Crystal, Symmetry, System, Method, Remark, Electron effective mass m* [m0], lab value
Sc2GaAlN4, R3m, at 9 GPa, mBJ, -, 0.52, -
ordered Ge0.5Si0.5O2, "C2, No. 5", +0.75% uniaxial strain parallel to [100], GGA-PBEsol, -, 0.59, -
SrCaSn2O6, P4/mmm, -, r²SCAN, -, 0.24, -
PbMg2SeTe2, "Imm2, No. 44", "+2% strain along the [010] axis, no transverse cell relaxation", BLYP+D3, doubtful, 0.36, -
lanthanum scandate (LaScO3), "P3m1, No. 156", -, WC, -, 1.00, -
sodium hexafluoroantimonate(V) (NaSbF6), "Fm-3m, No. 225", "+1.6% strain along the [110] axis, no transverse cell relaxation", GGA-PBE, -, 0.91, -
GeTiO3, "R-3, No. 148", "biaxial ε_∥ = -2%, (0001) plane", vdW-DF2, -, 1.56, -
Pb3Ti2SnO9, Cm, +3% shear strain between [001] and [010], r²SCAN, -, 1.49, -
α-silicon nitride, "P31c, No. 159", "biaxial ε_∥ = +1%, (0001) plane", GGA-PBEsol, -, 0.72, "Si3N4 (amorphous): electron mass = 0.5 m_e (film, approximate value)"
MgScGaO4, "R3m, No. 160", "biaxial ε_∥ = +3%, (0001) plane", GGA-PBEsol, -, 0.41, -
Ti3GeO8, "Cmmm, No. 65", +2.4% biaxial (010) strain at constant perpendicular cell length, GGA-PBE, -, 0.87, -
Ga2AsCl, "Pmn21, No. 31", "biaxial ε_∥ = +2%, (001) plane", GGA-PBEsol, doubtful, 0.22, -
PbHgSSe, "P3m1, No. 156", -, GGA-PBE, -, 0.22, -
SrMgZnN2, "P2/c, No. 13", -, r²SCAN, -, 0.17, -
MnGa2O4, Fd-3m, -, GGA-PBEsol, not the ground state, 0.17, -
ordered In0.5Ga0.5Se0.5Te0.5, "P-6m2, No. 187", -, r²SCAN+D3(BJ), -, 0.12, -